{"compound": "amorphous In-Ga-Zn oxide (In:Ga:Zn = 3:1:1)", "system": "In atom (bonded to 6 O; 3.42 Å from the defect) at an O vacancy holding two H (charge 0; as two H on metals; the missing O was bonded to 1 In and 2 Ga; nearest metals Ga at 2.0 Å, Ga at 2.2 Å, In at 2.7 Å, In at 3.4 Å and In at 3.6 Å)", "method": "r²SCAN", "remark": "such values missed their lab check, which had only other elements; a learned potential made the glass", "quadrupole coupling C_Q of ¹¹⁵In [MHz]": -278, "field-gradient asymmetry η": 0.32}
{"compound": "amorphous In-Ga mixed oxide with a molar In-to-Ga ratio of 2:1", "system": "In atom (bonded to 5 O and 1 H; to 6 O without the defect; 2.00 Å from the defect) at interstitial H (charge -1; as H on metal; nearest metals In at 2.0 Å, In at 2.0 Å, Ga at 3.0 Å, Ga at 3.2 Å and In at 3.5 Å)", "method": "r²SCAN", "remark": "such values missed their lab check, which had only other elements; a learned potential made the glass; usually not the lowest form at this charge; includes a lasting rearrangement of the glass", "quadrupole coupling C_Q of ¹¹⁵In [MHz]": 204, "field-gradient asymmetry η": 0.74}
{"compound": "amorphous In-Zn mixed oxide with a molar In-to-Zn ratio of 2:1", "system": "In atom (bonded to 5 O; 3.66 Å from the defect) at an O vacancy (charge 0; the missing O was bonded to 3 In and 1 Zn; nearest metals In at 1.6 Å, In at 2.1 Å, In at 2.4 Å, Zn at 2.7 Å and In at 3.7 Å)", "method": "LAK on r2SCAN geometries", "remark": "such values missed their lab check, which had only other elements; a learned potential made the glass; it may ionize in a larger cell", "quadrupole coupling C_Q of ¹¹⁵In [MHz]": 195}
{"compound": "amorphous In-Zn oxide (In:Zn = 5:1)", "system": "In atom (neighbours O at 2.09, 2.10, 2.14, 2.18 and 2.24 Å; nearest metal In at 3.17 Å; 2.1 Å from the defect) at an O vacancy (charge +2; the missing O was bonded to 4 In; nearest metals In at 2.1 Å, In at 2.4 Å, In at 2.6 Å, In at 3.1 Å and In at 3.1 Å)", "method": "r²SCAN", "remark": "such values missed their lab check, which had only other elements; a learned potential made the glass", "quadrupole coupling C_Q of ¹¹⁵In [MHz]": 163, "field-gradient asymmetry η": 0.50}